DFT results

- Zr₂Sb (space group I4/mmm, tetragonal): r²SCAN mean on-site interatomic force constant (IFC) for Zr 139 N/m, mean on-site interatomic force constant (IFC) for Sb 165 N/m
- In3CrO6 (space group R-3): r2SCAN+U mean on-site interatomic force constant (IFC) for In 262 N/m, mean on-site interatomic force constant (IFC) for Cr 365 N/m, mean on-site interatomic force constant (IFC) for O 200 N/m
- lanthanum vanadite (space group P2₁/c, monoclinic): r2SCAN+U mean on-site interatomic force constant (IFC) for La 168 N/m, mean on-site interatomic force constant (IFC) for V 323 N/m, mean on-site interatomic force constant (IFC) for O 163 N/m
- Ca₃Ta₂O₈ (space group I4₁/a, tetragonal): r²SCAN mean on-site interatomic force constant (IFC) for Ca 146 N/m, mean on-site interatomic force constant (IFC) for Ta 539 N/m, mean on-site interatomic force constant (IFC) for O 215 N/m
- Zn₅SeS₄ (space group P3m1, trigonal): r²SCAN mean on-site interatomic force constant (IFC) for Zn 110 N/m, mean on-site interatomic force constant (IFC) for Se 158 N/m, mean on-site interatomic force constant (IFC) for S 148 N/m
- Al₄C₂SeS (space group I4̄, tetragonal): r²SCAN mean on-site interatomic force constant (IFC) for Al 220 N/m, mean on-site interatomic force constant (IFC) for C 303 N/m, mean on-site interatomic force constant (IFC) for Se 172 N/m, mean on-site interatomic force constant (IFC) for S 150 N/m
- Bi₃In₃Se₈ (space group R3̄m, rhombohedral): r2SCAN+rVV10 mean on-site interatomic force constant (IFC) for Bi 76 N/m, mean on-site interatomic force constant (IFC) for In 82 N/m, mean on-site interatomic force constant (IFC) for Se 69 N/m
- InGa₂AlO₆ (space group C2/c, monoclinic): r²SCAN mean on-site interatomic force constant (IFC) for In 314 N/m, mean on-site interatomic force constant (IFC) for Ga 360 N/m, mean on-site interatomic force constant (IFC) for Al 271 N/m, mean on-site interatomic force constant (IFC) for O 254 N/m